First-principles data

C8H7BrSe2 in P-1 by HSE06+D3 → computed Eg (direct) 1.737 eV, hole conductivity effective mass (directional harmonic mean) 1.919 m_e
MnPt4Zn3 in Pmmm by PBEsol+DMFT → highest long-lived on-site d-electron moment in the paramagnetic (PM) phase 3.951 μ_B, largest unscreened (instantaneous) d-shell local moment 4.046 μ_B
La2Ni4GaAl3 in P-4m2 by AM05 → cell volume per atom 17.1 Å3/atom
CrAl5 in P-62m by PBEsol+DMFT → highest long-lived on-site d-electron moment in the paramagnetic (PM) phase 1.442 μ_B, largest unscreened (instantaneous) d-shell local moment 2.394 μ_B, quasiparticle mass renormalisation 1.964